DFT results

Q: What does GGA-PBEsol give for the N_Se–Re_W complex in 2H-tungsten diselenide (P63/mmc) (2H polytype, at the measured lattice, charge 0, Cs symmetry, local vibrational mode: the highest of 4)?
A: The harmonic wavenumber is 567 cm-1.